Calculated properties

gaseous GaMe2(OiPr)⁻, doublet, anion of: isopropoxodimethylgallium by ωB97X-D3(BJ) -> Hirshfeld spin population of the OiPr group 0.09